Computed values

PbAlGeH (space group P3m1), uniaxial strain ε = +3% along [0001] | LDA (VWN) | D(E) averaged from about 0.2 eV below to about 0.2 eV above E_F 0.126 states/eV per atom
CaMnAsBr (space group Pmm2) | r2SCAN (remark: not the ground state) | net spin moment 1.25 μ_B/atom